Calculated properties

| formula | case | theory | remark | initial-state Zn 1s binding-energy shift (relative to its element's mean in the defect-free film) [eV] | initial-state Zn 1s binding-energy shift (relative to the same atom without the defect) [eV] |
|---|---|---|---|---|---|
| low-density amorphous InGaZnO4 (5.24 g/cm³) | Zn atom (bonded to 4 O; 2.98 Å from the defect) at interstitial H (charge -1; as a hydroxyl; nearest metals Ga at 2.6 Å, In at 2.7 Å, In at 2.7 Å, In at 2.9 Å and Zn at 3.0 Å) | DFT-r2SCAN | not checked against measurements; a learned potential made the glass; metals trap two of the electrons, and in HSE06 such forms are almost never as stable as charge +1; includes a lasting rearrangement of the glass; without the cell's charged background, about 0.2 eV higher per unit of positive charge; with the core hole its sign may differ | 0.08 | 0.04 |